Computed values

* boron subarsenide (B6As), (01-12) surface plane: r2SCAN surface energy 2.4 J/m²
* ordered scheelite-type bismuth iron molybdate: r²SCAN+U calculated band gap 2.7 eV